DFT results

monoclinic FrCs2I3Cl6 (C2/m, #12) by r2SCAN meta-GGA -> mean electronic relative permittivity 3.216, long-wavelength refractive index (mean over directions) 1.793